Calculated properties

Formula & Symmetry & System & Theory & E_strain [meV atom⁻¹] & ⟨σ∥⟩ (tension positive) [GPa] \\
\hline
Cs2HfCl4Br2 & C2/m & +3% biaxial strain in the (100) plane, other dimensions held & r²SCAN & 4.747 & 0.674 \\